{"compound": "zinc-blende GaAs", "space_group": "F-43m", "system": "C on As's site next to S on As's site, charge 0, Cs symmetry, local vibrational mode: the 2nd highest of 3", "method": "HSE06 at r²SCAN's lattice", "harmonic wavenumber for a supercell of 64 lattice sites with single-k-point sampling [cm-1]": 585}
{"compound": "amorphous ternary oxide containing indium and zinc in a mole ratio of 1 to 3", "system": "O atom (bonded to 1 In and 3 Zn at 1.95 to 2.28 Å) (the higher in coupling of 2 such), pristine, quenched model 5", "method": "r²SCAN with semicore states", "remark": "such values missed their lab check; a learned potential made the glass", "¹⁷O quadrupole coupling C_Q (eQV_zz/h) [MHz]": 3.02}
{"compound": "bare (100)-oriented TiN surface", "system": "ordered monolayer of the phosphonic acid C7H9O3P (R-PO(OH)2 → RPO3H* + ½ H2, R = benzyl), molecular coverage 3.2 nm⁻², 2 per periodic cell", "method": "rev-vdW-DF2", "⟨N_bonds⟩ (molecule–surface) [per molecule]": 2, "average distance from the adsorbate's O to the surface Ti atoms it is bonded to [Å]": 2.09}
{"compound": "W(CH3)6 + CH3OH → W(CH3O)(CH3)5 + CH4 (gas-phase protonolysis)", "method": "transition-state theory with Eckart tunneling on ωB97M-V//ωB97X-D3(BJ)", "remark": "this method missed its lab check on rates", "base-10 logarithm of the high-pressure-limit probability of reaction per collision at 100 °C": -11.9, "base-10 logarithm of the high-pressure-limit probability of reaction per collision at 200 °C": -10.8, "base-10 logarithm of the high-pressure-limit probability of reaction per collision at 300 °C": -10.0, "base-10 logarithm of the high-pressure-limit probability of reaction per collision at 400 °C": -9.4}
{"compound": "HfO2/SiO2 on Si0.5Ge0.5(001) pseudomorphically strained to Si", "system": "Hf atom (bonded to 6 O at 1.97 to 2.20 Å; 4.9 Å into the amorphous HfO2 from the SiO2/HfO2 interface nearest the channel's upper face) in a stack", "method": "r²SCAN ΔSCF on HSE06 geometries", "remark": "atoms' shifts narrowly missed their lab check; one small model of the interface; the alloy is an ordered stand-in; a final state kept from drawing electrons into an empty level; the frozen core made Hf's shifts 21% too large in test molecules", "core-level shift (CLS) of Hf 4f from its mean binding energy at interior sites of the amorphous HfO2 [eV]": 0.06}
{"compound": "amorphous-phase Ga2O3", "system": "Ga atom (bonded to 5 O; 3.90 Å from the defect) at an O vacancy holding one H (charge -1; as H on metal; the missing O was bonded to 3 Ga; nearest metals Ga at 1.6 Å, Ga at 1.9 Å, Ga at 2.1 Å, Ga at 3.2 Å and Ga at 3.4 Å)", "method": "HSE06 on r²SCAN geometries", "remark": "such values missed their lab check; a learned potential made the glass; metals trap two of the electrons", "⁷¹Ga quadrupolar coupling constant C_Q [MHz]": 14.4}
{"compound": "hexagonal NNb", "space_group": "P-6m2, no. 187", "system": "vacancy-mediated indium diffusion, substitutional on the Nb site, paired with a Nb vacancy, chemical potentials limited by the elemental phases or spontaneous vacancy formation, competing compounds neglected", "method": "optB86b-vdW on r²SCAN geometries", "remark": "the same calculation in r2SCAN missed its lab check; diffusion in real samples may be far faster", "diffusion activation energy at the equilibrium vacancy concentration under Nb-rich conditions [eV]": 6.33, "diffusion activation energy at the equilibrium vacancy concentration under N-rich conditions [eV]": 3.66}
{"compound": "the reaction AlH(CH2CHCH2)* → AlH* + CH2CHCH2* on Al-terminated Ni2Al3(10-11)", "method": "RPBE//rev-vdW-DF2", "remark": "the saddle has no imaginary mode on a rigid slab; the barrier may be too low, as DFT didn't follow the whole path; the barrier may be far too high, as the path may not begin at the reactant's lowest pose", "activation energy (E_a) relative to the adsorbed reactant state [eV]": 0.60}
{"compound": "HF adsorbed on Rh(100)", "method": "detailed balance with unit sticking on optB88-vdW//rev-vdW-DF2", "remark": "the same calculation in rev-vdW-DF2 missed its lab check on binding energies", "base-10 logarithm of the desorption rate constant in s⁻¹ at 200 °C": 11.2, "base-10 logarithm of the desorption rate constant in s⁻¹ at 300 °C": 11.5, "base-10 logarithm of the desorption rate constant in s⁻¹ at 400 °C": 11.7}
{"compound": "wurtzite GaN", "system": "vacancy–manganese defect pair (VN–MnGa), charge +3, spin 2, about Cs symmetry, nucleus: Mn with 3 N at 1.88 to 1.91 Å, part of the defect and with the most spin", "method": "DD-PBE0 on HSE06 geometries", "remark": "transition-metal guests' couplings missed their lab check; the orbital term is left out, and may be large", "isotropic part of the manganese-55 hyperfine interaction [MHz]": 69.0, "⁵⁵Mn anisotropic hyperfine coupling b (A∥ = a + 2b) [MHz]": 18.7}
{"compound": "CuAu-type As2GaIn", "system": "vacancy–sulfur defect pair (VIn–SAs), atomically ordered alloy, global-minimum geometry for each charge state q", "method": "DD-r²SCAN", "remark": "not checked against measurements", "V_rel (q = -2, E_F = VBM) [Å^3]": -26.8, "relaxation volume in charge state -2 with the Fermi level at the conduction band minimum [Å^3]": -58.7, "dΔE_f/dε for (001) in-plane biaxial strain (positive in tension), q = -2, ε_F = 0 at the VBM [meV/%]": 216, "minimum strain derivative of the defect formation energy over orientations, uniaxial tension along [100] of the tetragonal cell, charge state -2, Fermi level at the VBM [meV/%]": 104, "formation energy change per unit tensile strain under uniaxial stress along [100] (tetragonal axes), highest value over orientations, q = -2, E_F at the valence band maximum [meV/%]": 109}
{"compound": "clean monoclinic HfO2(001) slab", "system": "C atom (in C3H9Si; bonded to 3 H and Si; one of 3 alike) of reacted SiMe3(NHSiMe3) (split into C3H10NSi (on Hf) and C3H9Si (on O)), at a coverage of 0.95/nm²", "method": "r²SCAN ΔSCF on r²SCAN+rVV10 geometries", "remark": "not checked against measurements; the surface is metastable, as it has a lower form; other products may be lower", "core-level C 1s binding-energy shift (relative to C bonded to 3 H and Si in gaseous SiMe3(NHSiMe3)) [eV]": -0.06, "initial-state part of the C 1s shift (relative to C bonded to 3 H and Si in gaseous SiMe3(NHSiMe3)) [eV]": 0.94, "final-state (screening) part of the C 1s shift (relative to C bonded to 3 H and Si in gaseous SiMe3(NHSiMe3)) [eV]": -1.00}
{"compound": "tetragonal rutile O2Sn", "system": "hydrogen–nitrogen defect pair (H(i)–N(O)), charge 0, Cs symmetry, atom: the defect's H, with 1 N as neighbours", "method": "r2SCAN", "Einstein frequency along the stiffest axis (all other atoms fixed) [cm-1]": 3266, "middle principal Einstein frequency of the atom with the rest of the lattice held fixed [cm-1]": 1202, "Einstein-oscillator wavenumber ν̃_E for one atom vibrating along its axis of smallest force constant in an otherwise rigid lattice [cm-1]": 924}
{"compound": "NH3 on Ir(100)", "system": "1.19 nm² surface supercell", "method": "rev-vdW-DF2", "remark": "at best metastable in rev-vdW-DF2; a forced packing, past saturation", "work function Φ at 8.4 nm⁻² [eV]": 2.43, "mean atoms-in-molecules (Bader) net charge per adsorbate at 8.4 per square nanometre [e]": 0.00}
{"compound": "a bilayer of SnSSe (Se-Sn-S from the bottom) on PtSe2 midway between AbC AcB and AbC BaC stacking", "system": "sites lettered from the bottom, anions in capitals, strained to a common lattice", "method": "HSE06-D3(BJ) on r²SCAN+rVV10 geometries", "remark": "not checked against measurements", "change in electrostatic potential from the bottom vacuum to the top vacuum [mV]": -235.4}
{"compound": "second intermediate in the aqueous cleavage of the Si-Si bond of Si(OH)3-Si(GeH3)3 (a cluster model of SiGe) by HF", "system": "3 further explicit waters, etchant at 1 mol/L, associative path; at this point: with the bond broken and a new group on the center", "method": "ωB97M-V/SMD//B3LYP-D4", "IAO charge on the central Si atom [e]": 2.02, "IAO partial charge of the leaving silicon atom [e]": -0.41, "WBI of the newly formed Si–F bond": 0.63}
{"compound": "amorphous SiO2 surface model (OH coverage = 4.1 nm⁻²)", "system": "band of the O-H stretch of hydrogen-bonded OH bonded to Si (the lower in wavenumber of 2 such; one mode per cell) at the reacting site before the step O-H* + O-Hf(OH)3* → (O)2Hf(OH)2* + H2O (earlier: HfCl4 binds at O-H and loses Cl as HCl, then H2O replaces the grafted group's Cl with OH, releasing HCl (three times)), 1.5 nm² supercell", "method": "r²SCAN+rVV10", "remark": "not checked against measurements; one small patch, and a learned potential made the glass", "infrared band strength per cell for out-of-plane polarisation [km/mol]": 520}
{"compound": "hexagonal Hf", "space_group": "P63/mmc, no. 194", "system": "substitutional sodium (NaHf)", "method": "PBEsol on r²SCAN geometries", "remark": "not checked against measurements", "heat of solution of Na from bulk sodium [eV]": 1.88}
{"compound": "heavily selenium-doped InN (P63mc, 6.25% of the nitrogen replaced, 2.0×10²¹ dopant atoms/cm³)", "system": "periodically doped with neutral impurities, r2SCAN cell parameters from before doping, excluding SOC", "method": "r2SCAN", "remark": "the same calculation in HSE06 missed its lab check", "ΔE_BM (pristine host, rigid-band model, equal electron density) [eV]": 2.332, "Drude effective mass of the dopant-free host with as many conduction electrons, modelled with rigid bands [m0]": 0.576, "unscreened Drude plasma frequency of the pure host with equivalent rigid-band electron doping [eV]": 2.19}
{"compound": "formation of [Hf(C7H4O3)(H2O)6]²⁺ from [Hf(OH)2(H2O)6]²⁺ and C7H6O3 with release of 2 H2O in aqueous solution", "system": "ligand, in any protonation state: salicylate", "method": "r²SCAN-D4/SMD//B3LYP-D4 with 12 explicit outer waters", "remark": "not checked against measurements, and ωB97M-V/SMD's mean absolute error on binding constants is 2.5 log units", "decadic logarithm of K_eq at 25 °C": 8.6}
{"compound": "cubic AlCo", "space_group": "Pm-3m, no. 221", "system": "(110)[001] shear at a constant hydrostatic pressure of 8 GPa, other stress components relaxed, stress and strain relative to the hydrostatic state", "method": "r2SCAN", "remark": "run without spin, though a magnetic state lies lower at the highest stress", "shear stress based on instantaneous area at a shear strain γ of 21% [GPa]": 27.6, "shear stress based on instantaneous area at a shear strain γ of 24.5% [GPa]": 29.0, "shear stress based on instantaneous area at a shear strain γ of 28% [GPa]": 29.6, "shear stress based on instantaneous area at a shear strain γ of 31.5% [GPa]": 29.2, "shear stress based on instantaneous area at a shear strain γ of 35% [GPa]": 28.2}
{"compound": "Si substituting for Co at the coincidence interface of B20 CoSi(001) with Ti(0001)", "system": "substituting for Co 0.8 Å from the interface plane, one antisite atom per 1.15 nm², matched at 6:15 surface cells, rotated by 0°, Ti strained by 3.4% and -0.5%", "method": "r2SCAN", "remark": "not checked against measurements; an idealized interface, with no sites tried inside the Ti; the partner has distorted; r2SCAN probably overstates its magnetism; a lower, rearranged form isn't counted; may not be fully relaxed; the host has moments that may be an artifact; the interface was relaxed in a higher electronic state; the antisite atom relaxes over 1 Å off that site", "energy of the segregated solute minus that of the solute on a substitutional site in bulk CoSi [eV]": -1.75}
{"compound": "bixbyite In2O3", "space_group": "Ia-3", "system": "Hf on In's site next to a vacancy of In, charge -1, spin 1/2, on the In site with 6 O at a mean 2.18 Å and the In site with 6 O at a mean 2.19 Å, about C1 symmetry, nucleus: O with 4 In at 2.14 to 2.27 Å, 2.67 Å from the atom with the most spin", "method": "HSE06", "remark": "this charge is never the stable one", "smallest-magnitude principal value of the ¹⁷O hyperfine tensor [MHz]": 3.41, "intermediate-magnitude principal value of the ¹⁷O hyperfine tensor [MHz]": 3.78, "largest-magnitude principal value of the ¹⁷O hyperfine tensor [MHz]": -18.6, "core-polarisation term of the isotropic ¹⁷O HFCC [MHz]": 5.96}
{"compound": "amorphous CaMgSi2O6", "system": "reaction Mg-O + HF → Mg-F + H-O of one molecule with one Mg-O bond, at one 2.14 Å bond picked as typical, with the attacked Mg bonded to 4 O, and the leaving O to 1 Si and 3 Mg at angles of 88°, 116° and 133° to the bond", "method": "PBE0-D3(BJ) on r²SCAN+rVV10 geometries", "remark": "a learned potential made the glass; the molecule falls apart with no barrier", "calculated Γ-point electronic gap of the cell in the reaction's final state [eV]": 6.59}
{"compound": "amorphous multicomponent oxide with In, Ga and Zn cations in a mole ratio of 3:1:2", "system": "O atom (neighbours Ga at 1.93 Å (which has 4 O), Zn at 1.98 Å (4 O), In at 2.27 Å (5 O), In at 2.31 Å (6 O); 2.77 Å from the defect) at an O vacancy (charge +2; the missing O was bonded to 2 In, 1 Ga and 1 Zn; nearest metals In at 1.9 Å, Ga at 2.0 Å, In at 2.6 Å, In at 2.9 Å and Zn at 3.2 Å)", "method": "r²SCAN with a full core hole", "remark": "such values missed their lab check; a learned potential made the glass; includes a lasting rearrangement of the glass", "shift in the O K-edge absorption threshold with respect to the same atom without the defect [eV]": 0.02, "O K-edge XANES centroid shift (same atom, with defect minus without) [eV]": -0.06}
{"compound": "SiH3SiHSiH3 on Si-terminated CoSi2(111) pre-covered with 3.4 EtCp nm⁻²", "system": "1.49 nm² surface supercell", "method": "rev-vdW-DF2", "remark": "this method missed its lab check on clean surfaces; an adsorbate has partly split; a bond is so stretched that an adsorbate may be little more than its pieces; an adsorbed state may be short-lived; the layer has a lower arrangement that the search missed; the clean surface was searched harder than the layer; the clean surface's cell may differ in width", "change in adsorption energy relative to the clean surface (positive = weaker binding) [eV]": 2.10}
{"compound": "single W adatom on Mo-substituted Ru(0001) (Mo in 1/4 of the top layer)", "method": "r²SCAN+rVV10", "remark": "not checked against measurements; the added element's arrangement is assumed", "lowest hopping diffusion barrier [eV]": 1.147}
{"compound": "diffusion of the pair of substitutional S and a vacancy on Al sites along the coincidence interface of Al3Sc(111) with Ti-terminated TiN(111)", "system": "1:4 lattice match, 0° rotation, strains of -3.4% and -3.4% in TiN", "method": "r2SCAN", "remark": "this method missed its lab check; an idealized interface", "point-defect segregation energy from bulk Al3Sc (negative if exothermic) [eV]": -0.47}
{"compound": "gas-phase abstraction MoH2(EtCp)2 + CH3 → MoH2(cyclo[C(CH2CH2)CHCHCHCH])(EtCp) + CH4", "method": "ωB97X-D3(BJ)", "charge on Mo in the first product from Hirshfeld population analysis [e]": 0.35, "r(C–H) for the bond formed in the second product [Å]": 1.10, "MBO of the newly formed C–H bond in product 2": 1.00, "Hirshfeld charge at the C center of the second product [e]": -0.17}
{"compound": "reaction Ru(Me-amd)2(CO)* → Ru(Me-amd)2* + CO* on Al/Ru-terminated RuAl(110)", "system": "Me-amd: N,N'-dimethylacetamidinate", "method": "rev-vdW-DF2", "remark": "this method missed its lab check; the saddle has no imaginary mode on a rigid slab; the barrier may be too low, as DFT didn't follow the whole path", "activation energy (E_a) relative to the adsorbed reactant state [eV]": 0.16}
{"compound": "amorphous In-Ga oxide (In:Ga = 1:1)", "system": "O atom (neighbours Ga at 1.80 Å (which has 4 O), In at 2.05 Å (5 O), In at 2.21 Å (6 O)), defect-free, quenched sample 8", "method": "r2SCAN", "remark": "not checked against measurements; a learned potential made the glass", "initial-state O 1s binding energy relative to the average for oxygen in the defect-free film [eV]": -0.10}
{"compound": "displacement of 3 H2O from aqueous [Mo(H2O)6]³⁺ by one C4H4O6²⁻ ion to form [Mo(C4H4O6)(H2O)3]⁺", "system": "ligand, in any protonation state: L-tartrate", "method": "r²SCAN-D4/SMD//B3LYP-D4 with no outer waters", "remark": "the same calculation in ωB97M-V/SMD missed its lab check; the method's mean absolute error on like measurements is 10.1 log units", "log K for binding at 25 °C": 18.6}